First-principles data

According to r2SCAN0, CuAu-I ordered InGaAs$_{2}$ (P$\bar{4}$m2, no. 115) has a computed E$_{g}$ of 1.5 eV. As measured, Ga0.5In0.5As (alloy, F-43m) has a band gap of 0.72 eV (polycrystal, 300 K, direct, n = 5e16 to 2.5e18 cm-3, photoconductivity).
At the HISS+SOC level, Ge4SnC3 (P3m1) shows a computed E$_{g}$ of 0.0 eV.